DFT results

ωB97X-D3(BJ) predicts that the transition state of the gas-phase reaction HfCpCl3 + cyclo[OSiH2OSiH2OSiH2] → Hf(OSiH2OSiH2OSiH2(cyclo[CHCHCHCHCH]))Cl3 (singlet path; second reactant: a molecular model of a siloxane ring of three Si; surface modeled: silica) has a breaking hafnium–carbon bond distance of 2.49 Å, a bond order (Mayer) of the Hf–C bond undergoing cleavage of 0.85, a breaking silicon–oxygen bond distance of 1.91 Å, a bond order (Mayer) of the Si–O bond undergoing cleavage of 0.60, a bond-forming Hf···O distance of 2.11 Å and a MBO(Hf···O) for the bond being formed of 0.57.
ωB97X-D3(BJ) predicts that the transition state of the gas-phase reaction HfCpCl3 + cyclo[NHSiH2NHSiH2] → Hf(NHSiH2NHSiH2(cyclo[CHCHCHCHCH]))Cl3 (singlet path; second reactant: a molecular model of a silazane ring of two Si; surface modeled: silicon nitride) (remark: another of the model's groups binds in the highest saddle, which may lie too low) has a breaking hafnium–carbon bond distance of 2.50 Å, a bond order (Mayer) of the Hf–C bond undergoing cleavage of 0.61, a breaking silicon–nitrogen bond distance of 1.87 Å, a bond order (Mayer) of the Si–N bond undergoing cleavage of 0.77, a bond-forming Hf···N distance of 2.20 Å and a MBO(Hf···N) for the bond being formed of 0.59.